DFT results

At the r2SCAN+rVV10 level, Na₄SrSb₂ (R3̄m) shows a volume of 29.4 Å³ per atom.
At the r2SCAN level, K₃EuF₇ (Cm) shows a volume of 18.7 Å³ per atom.